formula & case & functional & remark & result \\
\hline
dangling bond on an N atom bonded to three Ga, near Si3N4/polar-GaN interfaces & 0.8 Å into the GaN from interface 2, the N face, (000-1), of GaN against Si3N4, total charge 0, reaction: N-H + H′2 → N-H′ + HH′ & HISS + transition-state theory with a kT/h prefactor & one path at one site in one model; more than one step, with one saddle converged; not checked against measurements & decadic logarithm of the forward rate constant in 1/s, corrected for zero-point energy, at 125 °C -12.9; decadic logarithm of the forward rate constant in 1/s, corrected for zero-point energy, at 400 °C -2.1; base-10 logarithm of the reverse rate constant (s⁻¹) including zero-point energy at 125 °C -12.9; base-10 logarithm of the reverse rate constant (s⁻¹) including zero-point energy at 400 °C -2.1 \\
interstitial O in amorphous Ga2O3 & at a site where it rests at charge 0 as a peroxide ion, with O bonded to Ga at 2.14 Å, Ga at 2.16 Å, and O bonded to Ga at 1.84 Å, Fermi level at the conduction band minimum, against ½O2 & DD-PBE0 & a learned potential made the glass; not checked against measurements, and a related check on crystals missed; a single hole may be bound too weakly; one site in one model & energy of formation for charge state -1 -1.23 eV \\
tetragonal barium titanium oxide & substitutional Si impurity at the O site, Wyckoff 1b site, 2-fold coordinated by Ti, mean neighbour distance 2.05 Å & DD-RSH-CAM & the perfect host is probably unstable at 0 K; this charge state isn't settled & dNN(Si–O) at q = +4 1.62 Å; displacement of Si from the lattice site in charge state +4 1.48 Å; dNN(Si–O) at q = +2 1.68 Å; displacement of Si from the lattice site in charge state +2 1.24 Å; dNN(Si–O) at q = +1 1.69 Å; displacement of Si from the lattice site in charge state +1 1.13 Å \\
surface reaction acac(ads) → CH3C(O)CHC(CH2)O(ads) + H(ads) on Ni(111) & acac: acetylacetonate & r²SCAN+rVV10//rev-vdW-DF2 & the same calculation in rev-vdW-DF2 missed its lab check & activation energy (Ea) relative to the adsorbed reactant state 0.85 eV \\